First-principles data

crystal, case, method, remark, net Pt GPC at 100 °C [atoms/nm²], net Si GPC at 100 °C [atoms/nm²]
"thermal ALD of PtSi on Si-terminated PtSi(011) (axes b < a < c) from Pt(CH3)2(CO)2, then Si2Cl6, then H2", "doses: 10 Pa for 2 s then 100 Pa for 10 s then 100 Pa for 10 s, with 5 s purges", a mean-field microkinetic model on optB88-vdW//rev-vdW-DF2 (worse than guessing on published processes), "this model missed its lab check; growth from the precursor alone may be false; the model has no sink for the precursor's carbon, so any that stays limits growth; saturation is unsure, as dense layers rebuild the surface; no growth of PtSi, with solid SiC favoured; that may be false, as this functional puts deposition too far uphill", 0.00, 0.00